| Crystal | System | Method | Remark | Result |
|---|---|---|---|---|
| RuCl2(CO)3* → RuCl(CO)3* + Cl* on Ru(0001) precovered with 3.9 CH3/nm² | 1.02 nm² cell | RPBE//rev-vdW-DF2 | - | energy of the transition state relative to the gas-phase reactant -1.78 eV; energy of the transition state less that on the clean surface, both relative to the gas 0.90 eV |
| HCOOH* → CHOH* + O* on EtCp-precovered Ir(111) (1.9 EtCp/nm²) | 1.61 nm² cell | optB88-vdW//rev-vdW-DF2 | the same calculation in rev-vdW-DF2 missed its lab check on clean surfaces' barriers; any barrier to entering the layer is left out | energy of the transition state relative to the gas-phase reactant 0.16 eV |
| dissociation of adsorbed N2H4 into 2 adsorbed NH2 on Mo(321) at a F precoverage of 10.8 nm⁻² | 1.11 nm² cell | rev-vdW-DF2 | this method missed its lab check on clean surfaces' barriers; any barrier to entering the layer is left out | energy of the transition state relative to the gas-phase reactant -0.63 eV |